r2SCAN meta-GGA predicts that monoclinic Mg₂GeSn₃O₆ (space group Cm) has a direction-averaged hole mass mh (harmonic mean) of 1.401 m_0.

SCAN predicts that tetragonal CaTiO₃ (-1.5% strain applied along the [001] axis) has a direction-averaged hole mass mh (harmonic mean) of 1.887 m_0, an E(ε) − E(0) of 3.096 meV atom⁻¹ and a uniaxial stress (+ tensile, − compressive) of -5.447 GPa.

r2SCAN meta-GGA gives dolomite-type MgCdC₂O₆ (-1.5% strain applied along the [11-20] axis) (remark: doubtful) a direction-averaged hole mass mh (harmonic mean) of 2.633 m_0.

r2SCAN meta-GGA gives Ba3Be3As2PH3 (space group R3) (+2.4% biaxial strain in the (10-10) plane, other dimensions held) (remark: doubtful: two programs disagree under PBEsol) a direction-averaged hole mass mh (harmonic mean) of 0.756 m_0 and an E(ε) − E(0) of 8.384 meV atom⁻¹.